Simulation summary

TiNb4TaC6 [P1], S substituting for C (next to 3 Nb, 1 Ta and 2 Ti), 1 in 18 by r²SCAN+SOC → electronic DOS in a window of about ±0.4 eV centered on the Fermi energy 0.325 states/eV per atom
Zr6AlO(11-20) [R-3, #148], 8.4 Å film by r2SCAN → mean nearest-neighbour (NN) spacing 2.327 Å, slab thickness between the outermost nuclei 7.348 Å, minimum interatomic distance 2.123 Å
RhPd6Pt2 [Immm, #71] by r²SCAN+SOC → average volume per atom 15 A^3/atom
Ti2TaGe [P4/mmm, #123] by PET-MAD-S 1.6 (machine-learned potential) → G_VRH 46.91 GPa, Hill-averaged Young's modulus 126.0 GPa, elastic stiffness c11 161.9 GPa, elastic stiffness c12 134.0 GPa, elastic stiffness c13 101.2 GPa, elastic stiffness c33 207.8 GPa
Ca2Pd6Sb3 [P31m, #157], Bi_{Sb}, 1 in 9 by HSE06 → electronic DOS in a window of about ±0.4 eV centered on the Fermi energy 0.246 states/eV per atom
Ca2RuZn3 [R-3m, #166] by BEEF-vdW → electronic DOS in a window of about ±0.4 eV centered on the Fermi energy 0.543 states/eV per atom
Nb5Ru6Pd(001) [Immm, #71], 19.1 Å film by HSE06 → electronic DOS in a window of about ±0.2 eV centered on the Fermi energy 0.476 states/eV per atom
rock-salt gallium telluride [Fm-3m, #225] by PBEsol+SOC → electronic DOS in a window of about ±0.4 eV centered on the Fermi energy 0.399 states/eV per atom
MnBiO4 [Cmmm, #65] by r²SCAN+rVV10 → calculated E_g 0.0 eV
WSnS2Se2 [Cm, #8], ultrathin sheet, 3 layers by r²SCAN+rVV10 → mean nearest-neighbour (NN) spacing 2.486 Å, distance between the outermost atomic planes 15.57 Å, average spacing between neighboring layers 6.167 Å
Mg2CdHgSe4(11-20) [P3m1, #156], 8.6 Å film by r²SCAN+SOC (remark: doubtful: it includes the strain energy of another functional's geometry) → E_surf 0.4 J m⁻²
InGa3Al3Sb7 [P1, #1], neutral V_{Sb} (site 4 of 7), 28-atom cell, from the pure elements by AM05 (remark: doubtful: it includes the strain energy of another functional's geometry) → defect formation energy 2.8 eV
Pr2Pt2In [P4/mbm] by PBEsol → E_form -1.0 eV per atom
MnCu3Al4 [P4/mmm], (110) surface, 6.2 Å film by PBEsol → vacuum work function 4.6 eV
Sr3Al2Hf3O12 [R3, #146] by r²SCAN+D3(BJ)-ATM → calculated largest E_g near the Fermi energy 4.782 eV, calculated electronic gap between occupied and empty levels 4.782 eV
H6AsNO4 [I-42d], Sn substituting for As, 1 in 4 by r²SCAN+D3(BJ) (remark: doubtful: it includes the strain energy of another functional's geometry) → substitutional energy 2.1 eV
In2Al5P5As2 [R3m], neutral P interstitial, 42-atom cell, from the pure elements by r2SCAN → defect formation energy 2.8 eV
Y5PtAu4(110) [P4/mmm, #123], 10.0 Å film by PBEsol → vacuum work function 3.3 eV
Li3AgCd2Ge2Se6Te2 [P1, #1] by HSE06 → average distance between Ag and its 4 nearest neighbours 2.675 Å
Y3Te2Se(110) [I4/mmm, #139], 5.9 Å film by HISS → electronic DOS in a window of about ±0.2 eV centered on the Fermi energy 0.326 states/eV per atom
MnCo2PdNi4 [Pmmm, #47] by MACE-MPA-0 (machine-learned potential) → average volume per atom 12 A^3/atom
Sc2Pd3Sn2 [R3m], (11-20) surface, 4.5 Å film by PBEsol → calculated E_g 0.0 eV
Fe3Co2Pd(101) [P4/mmm, #123], 10.4 Å film by PBEsol → vacuum work function 4.4 eV
Ni2CuAl4(11-20) [R-3m, #166], 10.1 Å film by rev-vdW-DF2 → vacuum work function 4.8 eV